First-principles data

Compound, Functional, Remark, Result
"O hopping along O-Si⁴⁺-O in amorphous SiO2, model D (around 80: Si-O-Si 128° and 124°)", "r²SCAN (CP2K, relaxed)", -, formation energy with the atom's chemical potential taken in crystalline Si 4.12 eV
"Se-doped a-Ti₀.₅₀Si₀.₅₀/Si contact (sample 1, dopant on Si site 1 in the film, coordination 4 Ti + 1 Si)", r2SCAN, -, excess volume introduced by the dopant 1.24 Å3; residual energy (dopant removed) 0.00044 eV; residual volume change after dopant removal (absolute value) 0.016 Å3
oxygen on +1%-strained Pt_ML/Pd(111), the mean of r²SCAN and BEEF-vdW, -, adsorption energy ΔE_O at θ = 1/4 ML -1.23 eV; work-function change Δφ at 1/4 monolayer 0.13 eV; energy change ΔE for reversing the order of the top two layers beneath an oxygen adlayer -0.10 eV atom⁻¹
"Sn-on-Si defect in atomic layer 4 (site 1, next to 4 Si atoms) of the Si/amorphous Mo₀.₃₃Si₀.₆₇ junction, sample 3", "r²SCAN (VASP, relaxed, force limit: 0.01, spin orbit: False)", -, energy of segregation from the bulk 0.26 eV; electron Schottky barrier shift Δφ_Bn -0.06 eV; excess volume introduced by the dopant 6.60 Å3
C at void site 1 (no neighbors) in the film of an a-Ti₀.₃₃Si₀.₆₇/Si contact (sample 4), "r²SCAN (VASP, relaxed, k points: 4)", -, energy of segregation from the bulk -0.18 eV; electron Schottky barrier shift Δφ_Bn 0.001 eV; excess volume introduced by the dopant 3.53 Å3
Rh Σ13(134) GB + S_i (site 3), "HSE06 (our DFT code, on a learned potential's structure, mesh ang: 11.9)", -, segregation energy per defect -2.86 eV
"Sb-on-Si defect in atomic layer 3 (site 1, next to 4 Si atoms) of the Si/amorphous Ti₀.₅₀Si₀.₅₀ junction, sample 17", "r²SCAN (VASP, unrelaxed, cells: 4, spin orbit: False)", -, energy of segregation from the bulk -0.34 eV; electron Schottky barrier shift Δφ_Bn -0.512 eV
"oxygen on a monolayer of Ru on Pt(111), after 30 L of O2 at 400 K", kinetic Monte Carlo on the mean of r²SCAN and BEEF-vdW, -, O adatom coverage 0.71 ML
"germanium diffusion along the Si³⁺–O–Si⁴⁺ bridge (no. 1, bond angle 118°) in SiO₂/Si(001) interface model A", "HSE06 (VASP, on relaxed structures, arrangements: 3, test path: True)", -, hopping barrier 0.46 eV
"Σ13(134) Ir grain boundary co-doped with C in interstitial position 3, F on the open Ir site and N on the tight Ir site", r2SCAN, -, segregation energy per defect -0.86 eV; grain-boundary energy γ_GB 0.75 J/m2; grain boundary expansion 1.15 Å; grain boundary specific resistivity 1.170 fΩ m²
"boron dopant occupying germanium site 2 in atomic plane 1, surrounded by 3 Ti, 2 Ge and 1 Si atoms, in sample 2 of the interface between Si₀.₅Ge₀.₅ and amorphous Ti₀.₅₀(Si,Ge)0.50", HSE06 + SOC, -, energy of segregation from the bulk -0.65 eV; electron Schottky barrier shift Δφ_Bn 0.02 eV
O adsorbed on monolayer Pt on Ir/Ru(0001) under +3.5% strain, r²SCAN (VASP), -, adsorption energy ΔE_O at θ = 1/4 ML -1.05 eV; O adsorption energy (θ = 1/4 → 1/2 ML) -0.53 eV
"F hopping along Si³⁺-O-Si³⁺ at a Si(110)/SiO2 interface, model C (across 7: Si-O-Si 134°) with charge -1", PET-MAD (a learned potential), -, hopping barrier 0.55 eV
"Ge jump along O-C-O, with C replacing Si⁴⁺, at a +4.0%-strained Si(110)/SiO₂ interface (model C, around site 12, ∠Si-O-Si = 136° and 130°)", HSE06, the structure didn't stay intact, hopping barrier 2.82 eV
"Pb jump along Si(0)–Ge–O with Ge substituted for Si(III) at the SiO₂/Si(001) interface (model A, entry 2, r(Si–Si) = 2.33 Å, θ(Si–O–Si) = 124°, strain ε = +2.5%)", HSE06, -, site energy difference (final site minus initial site) -1.16 eV
"B for Si in plane 3 (site 2, with 4 Si as neighbours) at a contact of amorphous Ti0.50Si0.50 on Si, sample 10", "HSE06 (our DFT code, unrelaxed)", -, energy of segregation from the bulk -0.59 eV; electron Schottky barrier shift Δφ_Bn 0.729 eV
Ru grain boundary on (10-12) with interstitial hole 1 occupied by S, "LDA (VASP, on a learned potential's structure, mesh ang: 32)", -, segregation energy per defect -1.33 eV; grain-boundary energy γ_GB -0.17 J/m2
Σ17(410) GB in Cu, "LDA (SIESTA, unrelaxed, basis: double-ζ polarised, grid ry: 400, mesh ang: 28, transmission mesh ang: 130)", -, grain boundary specific resistivity 0.127 fΩ m²
O/Ir(111), "r²SCAN (VASP, four layers)", -, adsorption energy ΔE_O at θ = 1/4 ML -1.69 eV; O adsorption energy (θ = 1/4 → 1/2 ML) -1.41 eV; incremental adsorption energy of O from 1/2 to 1 ML coverage -0.41 eV; ν_⊥(O) at 1/4 ML 501 1/cm
chemisorbed oxygen on Nb(110) dosed at 250 K with 1000 L of O₂, the mean of r²SCAN and BEEF-vdW, a bulk oxide is more stable, adsorption energy of the last-adsorbed oxygen atoms -3.55 eV; integral adsorption energy per O atom -4.30 eV
pathway for AlF insertion into the H₃Si-SiH₂OH bond, CCSD(T) at the basis limit, -, insertion barrier height 124.90 kJ/mol; product energy relative to separated reactants -48.55 kJ/mol; singlet–triplet gap of the inserting species 321.59 kJ/mol
oxygen adlayer on a Tc(0001) slab strained by +1%, the mean of r²SCAN and BEEF-vdW, -, adsorption energy ΔE_O at θ = 1/4 ML -3.67 eV; O adsorption energy (θ = 1/4 → 1/2 ML) -3.42 eV; incremental adsorption energy of O from 1/2 to 1 ML coverage -2.82 eV; work-function change Δφ at 1/4 monolayer 0.30 eV; ν_⊥(O) at 1/4 ML 502 1/cm; energy change ΔE for reversing the order of the top two layers beneath an oxygen adlayer 0.00 eV atom⁻¹
"O/Pt(111) (ε = +2%, 1000 L O₂ dosed at 280 K)", r²SCAN (VASP), -, adsorption energy of the last-adsorbed oxygen atoms -1.37 eV; integral adsorption energy per O atom -1.37 eV
the insertion of AlH into H3Si-OCH3, CCSD(T) at the basis limit, -, binding energy (BE) of the intermediate complex 53.47 kJ/mol; insertion barrier height -6.82 kJ/mol; product energy relative to separated reactants -165.51 kJ/mol